K2InH5 (space group P4/mmm) / r2SCAN+D3(BJ) / hole mass (harmonic mean over directions): 0.729 m_e
CaGeTeSe (space group P2/m) / LDA (VWN) / hole mass (harmonic mean over directions): 0.522 m_e
GaKTe₂ (space group I4/mcm) / DFT-r2SCAN / hole mass (harmonic mean over directions): 0.604 m_e
Cd₄Se₃O (space group P4̄3m) / DFT-r2SCAN (remark: doubtful: the gap is so narrow that the bands may be inverted) / hole mass (harmonic mean over directions): 0.124 m_e